Calculated properties

Crystal; System; Method; Remark; Result
bare Pt(111) surface; "surface Pt atom (bonded to H and 9 Pt, and to Si of the adsorbate; 0.1 Å above the adsorbate-free surface's top heavy atom) beside reacted SiH3(NiPr2) (split into C6H14NSi (on Pt) and 3 × H (on Pt)), surface coverage 0.94 nm⁻²"; RPBE ΔSCF on r2SCAN+rVV10 geometries; "its lab check passed, but had no case like this; other products may be lower"; "E_B(Pt 4f7/2) (E_F = 0, calibrated to one experimental line) 71.41 eV; Pt 4f7/2 binding energy shift relative to the substrate peak 0.34 eV"
adsorbate-free Ge(100) with buckled Ge-Ge dimers in a p(2×2) arrangement; Pt atom (bonded to 4 C, and to 2 Ge of the surface) of intact adsorbed Pt(MeCp)Me3, surface coverage 0.78 nm⁻²; HSE06 ΔSCF on r2SCAN+rVV10 geometries; "its lab check passed, but had no case like this; partly dissociated, with a bond stretched by over 18%; its calibration, in a metal, may not carry over; at best metastable, as a reacted form is lower; less sure for a transition metal in a compound"; Pt 4f7/2 core-level binding energy (CLBE, from the surface's pre-adsorption vacuum level, aligned to one measured peak) 77.65 eV
hydroxylated α-Al2O3(0001) termination with 15.3 μ-OH/nm²; "Pt atom (in a molecule with no bond to the surface; bonded to 8 C) of intact adsorbed Pt(MeCp)Me3, surface coverage 0.73 nm⁻²"; r2SCAN ΔSCF on r2SCAN+rVV10 geometries; "its lab check passed, but had no case like this; its calibration, in a metal, may not carry over; less sure for a transition metal in a compound"; Pt 4f7/2 core-level binding energy (CLBE, from the surface's pre-adsorption vacuum level, aligned to one measured peak) 78.27 eV